Calculated properties

HfGeSi$_{4}$N$_{8}$ (space group P1) / PET-MAD-S 1.6 (machine-learned potential) / bulk modulus B$_{0}$ 209 GPa
Zr2NbMn8Al (space group P3m1) / DFT-PBE / formation energy -0.22 eV/atom
HfNbS$_{4}$ (space group P$\bar{3}$m1), bismuth substitutional on sulfur (Bi$_\text{S}$) (next to 3 Nb), 6.25% Bi / r2SCAN+D3(BJ) / mean density of states in a window of roughly ±0.4 eV centred on E$_{F}$ 0.318 states/eV per atom
Ga$_{2}$AlAs$_{3}$ (space group P2), antimony substitutional on arsenic (Sb$_\text{As}$) (next to 2 Al and 2 Ga), 1 in 12 / DFT-PBE / energy of substitution 0.68 eV
indium monophosphide (InP), (110) film, about 8 Å thick / HSE03 / VBM depth below vacuum 5.54 eV
V$_{5}$B$_{2}$Si (space group Fmmm) / DFT-r2SCAN / mean density of states in a window of roughly ±0.4 eV centred on E$_{F}$ 0.399 states/eV per atom
HfZrN2 (space group P-6m2), (11-20) surface, 9.4 Å film / DFT-PBEsol / specific surface energy 2.81 J m-2
L12 Pd3Pt (space group Pm-3m) / DFT-PBEsol / direction-averaged ω$_{p}$ 7.302 eV / mean ρ$_{0}$ × λ over crystal directions 4.167 10⁻¹⁶ Ω m² / mixing energy relative to Pd and Pt in the Fm$\bar{3}$m structure -22.41 meV atom⁻¹
Sn$_{3}$GeO$_{8}$ (space group Immm), bismuth substitutional on tin (Bi$_\text{Sn}$) (site 2 of 2), 1 in 6 / revPBE (remark: doubtful) / total spin moment m$_{s}$ of the cell 0.075 Bohr magnetons / largest on-site spin moment 0.014 Bohr magnetons
MgZnO$_{2}$(11$\bar{2}$0) (space group P3m1), 6.5 Å film / DFT-PBE / E$_{vac}$ − E$_{CBM}$ 3.13 eV
SbPO4, sheet / DFT-PBEsol (remark: doubtful) / reciprocal of the direction-averaged inverse hole effective mass 1.354 m₀
HfTiN$_{2}$ (space group P$\bar{3}$m1) / WC (remark: doubtful: it includes the strain energy of another functional's geometry) / formation energy -1.59 eV/atom
Pd2GeSi (space group Pmn21), (100) surface, 7.0 Å film / DFT-PBE / specific surface energy 1.18 J m-2
Zn$_{4}$Se$_{2}$TeS(100) (space group I$\bar{4}$2m), 5.7 Å film / WC / E$_{vac}$ − E$_{CBM}$ 3.73 eV
ordered Ba0.5Sr0.5HfO3 (space group Imm2, orthorhombic), F replacing O (site 2 of 3), x_F = 16.7% / DFT-r2SCAN / a 5.889 Å / cell length b 8.408 Å / length of lattice vector c 5.846 Å / avg. dopant–NN distance (2 neighbors) 2.236 Å / atomic volume change ΔΩ/Ω$_{0}$ 2.285 %
dibismuth tritelluride (Bi$_{2}$Te$_{3}$) (space group R$\bar{3}$m), sheet, 2 layers / PBEsol+D3(BJ) / VBM depth below vacuum 4.87 eV; vs measured: Bi2Te3 (R-3m): ionisation energy 5.3 eV (photoemission threshold)